* orthorhombic RuAg2Zn5 (Fmmm, no. 69), neutral Ru vacancy, 32-atom cell, from the pure elements: DFT-HSE06 (remark: doubtful: it includes the strain energy of another functional's geometry) formation energy 0.93 eV
* tetragonal V3Cr5 (110) surface (P4/mmm, no. 123), 6.1 Å film: r2SCAN+rVV10 WF 4.98 eV
* tetragonal SrPdGe3 (I4mm, no. 107), neutral Xe in an interstitial position, 25-atom cell, from the pure elements: DFT-r2SCAN formation energy 7.68 eV
* monoclinic AgAuCuSn (100) surface (P21/m, no. 11), 10.2 Å film: DFT-r2SCAN WF 4.43 eV
* 1T-titanium disulfide (P-3m1, no. 164), Fe dopant on a Ti site, 11.1% Fe: PBE0 (remark: doubtful: the moment doesn't fit the electron count, so bands are partly filled on this k-mesh) calculated width of the largest electronic gap close to EF 0.757 eV, calculated highest occupied to lowest unoccupied eigenvalue gap 0.000 eV, total spin moment per cell 1 μB, maximum atom-resolved spin moment 1.361 μB; vs measured: undoped TiS2 (C6 (CdI2 type), P-3m1): optical gap = 0.7 eV (298 K, near-stoichiometric, slightly Ti-rich)
* rhombohedral barium cerate (11-20) surface, 9.4 Å film: DFT-r2SCAN electron affinity χ 2.89 eV
* RbSbTe2 (R3m), (11-20) surface, 6.7 Å film: DFT-PBEsol surface energy σ 0.35 J m⁻²
* tetragonal dizirconium silicide (I4/mcm, no. 140), Al dopant on a Zr site, 1 in 16: MS1 electronic DOS in a window of about ±0.4 eV centered on the Fermi energy 0.590 states/eV per atom
* trigonal WVS4 (P-3m1, no. 164), Cr dopant on a vanadium site, 1 in 6: DFT (LDA) (remark: doubtful: it includes the strain energy of another functional's geometry) substitution energy E_sub 0.69 eV
* orthorhombic Mg5InGa2 (C222, no. 21): DFT-PBEsol density ρ 3.803 g/cm³, average nearest-neighbor distance 3.025 Å, a 6.078 Å, lattice parameter b 8.811 Å, unit-cell edge length c 6.129 Å, avg. distance from In to its 12 NNs 3.082 Å
* SrPd2Si2, film with its surfaces parallel to the (100) planes, about 8 Å thick, with Cu for the outermost Pd: DFT-r2SCAN WF 3.81 eV
* tetragonal Ta4FeP (P4/mcc, no. 124), neutral antisite Fe on the Ta sublattice, 24-atom cell, from the pure elements: r2SCAN+rVV10 formation energy 1.21 eV
* hexagonal CaIn2 (11-20) surface (P63/mmc, no. 194), 9.7 Å film: DFT-PBEsol WF 4.02 eV
* hexagonal Mo2GaB (11-20) surface (P63/mmc, no. 194), 4.6 Å film: DFT-r2SCAN average nearest-neighbor distance 2.230 Å, height difference between the highest and lowest nuclei in the film 3.134 Å, minimum nearest-neighbour distance 2.084 Å
* hexagonal Nb2CuZn3 (P63/mmc, no. 194), neutral Nb vacancy, 36-atom cell, from the pure elements: optB88-vdW (remark: doubtful: it includes the strain energy of another functional's geometry) formation energy 2.00 eV
* monoclinic ordered In0.25Ga0.75Se (P2/m, no. 10), 2D slab, 2 layers: r2SCAN-L hole eff. mass (directional harmonic avg.) 3.090 m_0
* tetragonal Ta2VMo3 (P4/mmm, no. 123): DFT-PBEsol stiffness matrix element C33 403.9 GPa, stiffness matrix element C44 52.60 GPa, Hill-averaged Poisson ratio 0.363, longitudinal wave speed cL in a polycrystal 5.241 km s⁻¹, transverse wave speed cT in a polycrystalline solid 2.429 km s⁻¹, Debye temperature from elastic constants 326.2 K
* VW2GeSi5 (Fmm2): SG4 (remark: doubtful: it includes the strain energy of another functional's geometry) ΔEf -0.50 eV per atom
* hexagonal UAu2 (P6/mmm, no. 191), Ga dopant on an Au site, 1 in 24: rVV10 (remark: not the ground state) electronic DOS in a window of about ±0.4 eV centered on the Fermi energy 1.504 states/eV per atom, near-EF spin polarization 60.68 %, total spin moment per cell 27.7 μB, maximum atom-resolved spin moment 1.963 μB
* hexagonal VSn2 (0001) surface (P6222, no. 180), 7.3 Å film: DFT-HSE06 (remark: doubtful: it includes the strain energy of another functional's geometry) surface energy σ 0.42 J m⁻²
* monoclinic NiAu5In4 (110) surface (C2/m, no. 12), 11.8 Å film: DFT-r2SCAN WF 4.32 eV
* hexagonal Ti4GaC3 (P63/mmc, no. 194), N dopant on a C site (site 2 of 2), 5.56% N: DFT-PBEsol electronic DOS in a window of about ±0.4 eV centered on the Fermi energy 0.272 states/eV per atom
* orthorhombic ordered TiCl1.5I1.5 (Amm2, no. 38): PBEsol+DMFT largest screened d-shell local moment in the paramagnetic phase 0.587 μB, largest equal-time local magnetic moment of any d shell 1.480 μB
* monoclinic Ba2Sr6Ca (100) surface (C2/m, no. 12), 6.2 Å film: DFT (LDA) WF 0.98 eV
* monoclinic Ga2Al3PSb3As (C2, no. 5): DFT-r2SCAN calculated band gap Eg 0.86 eV
* tetragonal vanadium(III) oxyfluoride (001) surface (P41212, no. 92), 12.1 Å film: DFT-r2SCAN surface energy σ 1.51 J m⁻²
* AuSnAs (P3m1), (11-20) surface, 3.9 Å film: DFT-PBEsol electronic DOS in a window of about ±0.2 eV centered on the Fermi energy 0.652 states/eV per atom
* Cr3Si-type V3Pt, Co dopant on a Pt site, 1 in 8: DFT (LDA) electronic DOS in a window of about ±0.4 eV centered on the Fermi energy 1.261 states/eV per atom
* orthorhombic Cs2CaClI3 (100) surface (Immm, no. 71), 10.7 Å film: DFT-r2SCAN surface energy σ 0.18 J m⁻²
* Mo6CoRh (Pm-3): SevenNet-0 (machine-learned potential) bulk modulus B 275 GPa
* orthorhombic ordered CdS0.25Se0.75 (Amm2, no. 38), neutral antisite S on the Se sublattice (site 1 of 2), 32-atom cell: r2SCANh calculated width of the largest electronic gap close to EF 1.630 eV, calculated highest occupied to lowest unoccupied eigenvalue gap 1.630 eV
* trigonal Hf3TiSe5Te3 (P3m1, no. 156): rVV10 stiffness matrix element C33 43.40 GPa, stiffness matrix element C44 11.74 GPa, Hill-averaged Poisson ratio 0.239